When AsMnO₆Sr (space group #149) is calculated with HSE06 hybrid DFT (remark: doubtful: the run may have ended in a false, metastable or unconverged electronic or spin state), the density of states within about 0.4 eV of the Fermi level is 0.138 states/eV per atom and the spin polarisation near the Fermi level is 99.92 %. We ran HISS on Ta2Nb5Pd (space group I4/mmm) and found that its density of states within about 0.4 eV of the Fermi level is 0.793 states/eV per atom. We ran HSE06 hybrid DFT on a neutral Mg vacancy (site 3 of 3) in Mg₆Sn₂Sr (space group #123) (36-atom host supercell) and found that its density of states within about 0.4 eV of the Fermi level is 0.287 states/eV per atom. When Mn substituting for Fe (site 2 of 2) in Fe4CoNi15 (space group P4/mmm) (25% Mn) is calculated with DFT (PBEsol), the density of states within about 0.4 eV of the Fermi level is 0.977 states/eV per atom, the spin polarisation near the Fermi level is -49.94 %, the net spin moment of the cell is 22.88 μB and the largest spin moment on one atom is 3.200 μB. When a Lu-for-La substitution in Al₂Ga₂La (space group #139) (1 of 9 replaced) is calculated with r2SCAN meta-GGA, the density of states within about 0.4 eV of the Fermi level is 0.419 states/eV per atom. We ran r2SCAN meta-GGA on Sr substituting for Ba in Ba4Zn4N (space group I4/mmm) (1 in 16) and found that its density of states within about 0.4 eV of the Fermi level is 0.684 states/eV per atom. We ran DFT (PBEsol) on C₂Hf₃N₄Zr₃ (space group #156) and found that its density of states within about 0.4 eV of the Fermi level is 0.262 states/eV per atom. When a neutral Ti-on-Zr antisite defect (site 3 of 3) in ordered Zr₀.₆₂₅Ti₀.₃₇₅N (space group #10) (32-atom host supercell) is calculated with r²SCAN+SOC, the density of states within about 0.4 eV of the Fermi level is 0.388 states/eV per atom.